DFT results

## Ba2NiCuN [P4/mmm]
DFT-r2SCAN results
N 2p electron count per atom (filled states): 4.4
mean energy of the filled nitrogen 2p states measured from the Fermi level: -3.87 eV

## Ca5Ti2N6 [P-1]
DFT-r2SCAN results
Ti 3d electron count per atom (filled states): 2.3
titanium 3d band centre (filled states only, valence band top at zero): -1.93 eV
N 2p electron count per atom (filled states): 4.5
nitrogen 2p band centre (filled states only, valence band top at zero): -1.47 eV

## Sr2LaAu2 [P4/mbm]
DFT-r2SCAN results
La 5d electron count per atom (filled states): 2.6
mean energy of the filled lanthanum 5d states measured from the Fermi level: -1.52 eV
La 4f electron count per atom (filled states): 0.1
mean energy of the filled lanthanum 4f states measured from the Fermi level: -2.22 eV
Au 5d electron count per atom (filled states): 9.7
mean energy of the filled gold 5d states measured from the Fermi level: -4.78 eV

## Sc4RhBi [P21/m]
DFT-r2SCAN results
Bi 6p electron count per atom (filled states): 4.0
mean energy of the filled bismuth 6p states measured from the Fermi level: -3.27 eV

## Ca2In9Sn [P4/mmm]
DFT-r2SCAN results
In 5s electron count per atom (filled states): 1.3
mean energy of the filled indium 5s states measured from the Fermi level: -4.88 eV
In 5p electron count per atom (filled states): 2.0
mean energy of the filled indium 5p states measured from the Fermi level: -3.05 eV
Sn 5s electron count per atom (filled states): 1.6
mean energy of the filled tin 5s states measured from the Fermi level: -6.33 eV

## Sc2Ir12Si7 [P-6]
DFT-r2SCAN results
Sc 3d electron count per atom (filled states): 1.8
mean energy of the filled scandium 3d states measured from the Fermi level: -2.45 eV
Ir 5d electron count per atom (filled states): 8.1
mean energy of the filled iridium 5d states measured from the Fermi level: -3.42 eV
Si 3p electron count per atom (filled states): 2.8
mean energy of the filled silicon 3p states measured from the Fermi level: -4.92 eV

## Y3Rh2In4 [P-6]
DFT-r2SCAN results
Y 4d electron count per atom (filled states): 2.0
mean energy of the filled yttrium 4d states measured from the Fermi level: -2.16 eV
Rh 4d electron count per atom (filled states): 8.4
mean energy of the filled rhodium 4d states measured from the Fermi level: -2.23 eV
In 5s electron count per atom (filled states): 1.1
mean energy of the filled indium 5s states measured from the Fermi level: -5.87 eV

## Ca4Pd3 [R-3m]
DFT-r2SCAN results
Pd 4d electron count per atom (filled states): 9.7
mean energy of the filled palladium 4d states measured from the Fermi level: -2.90 eV

## RbAg3TeSe [C2/m]
r2SCAN+rVV10 results
Rb 4p electron count per atom (filled states): 6.0
rubidium 4p band centre (filled states only, valence band top at zero): -11.59 eV
Ag 4d electron count per atom (filled states): 9.9
silver 4d band centre (filled states only, valence band top at zero): -4.29 eV
Te 5s electron count per atom (filled states): 1.8
tellurium 5s band centre (filled states only, valence band top at zero): -11.21 eV

## MgRhCuGa [Pmmm]
DFT-r2SCAN results
Ga 4p electron count per atom (filled states): 2.7
mean energy of the filled gallium 4p states measured from the Fermi level: -3.86 eV

## LaNiSi [P213]
DFT-r2SCAN results
Si 3p electron count per atom (filled states): 3.0
mean energy of the filled silicon 3p states measured from the Fermi level: -2.93 eV

## ZrNiZnIn [F-43m]
DFT-r2SCAN results
Zr 4d electron count per atom (filled states): 3.5
mean energy of the filled zirconium 4d states measured from the Fermi level: -2.72 eV
Ni 3d electron count per atom (filled states): 8.9
mean energy of the filled nickel 3d states measured from the Fermi level: -2.10 eV
Zn 3d electron count per atom (filled states): 9.9
mean energy of the filled zinc 3d states measured from the Fermi level: -8.27 eV